formula	space group	system	method	remark	surface energy [J/m2]
TlZnO(AsO4)	Pnnm	(211) surface	r²SCAN	-	0.5
BiGeTaO6	P312, no. 149	(10-10) facet	r²SCAN	-	0.9
Mg32TeSe25S6	R3m	(11-23) surface	r²SCAN	-	0.6
Sn4CuPt2	R-3m, no. 166	(10-11) facet	r²SCAN	-	0.7
V2Ba4O8Te	R-3m, no. 166	(0001) facet	r²SCAN	-	0.2
Ni16Nb6Ge3As4	R-3m, no. 166	(21-31) facet, NM calculation	r²SCAN	-	1.9
UO5Se	P21/m, no. 11	(10-1) facet	r2SCAN+rVV10	perhaps lowered by a distortion	0.5
DySbO3	Pnma, no. 62	(001) facet	r²SCAN	-	0.4
CaNbO3	Pnma	(010) surface	r²SCAN	-	1.3
YRbCs2H6	Fm-3m, no. 225	(210) facet	r²SCAN	-	0.3
HfSc2Ge3	Cmcm, no. 63	(113) facet	r²SCAN	-	1.2
Nb2GaO5	P21/m, no. 11	(001) facet	r²SCAN	-	0.1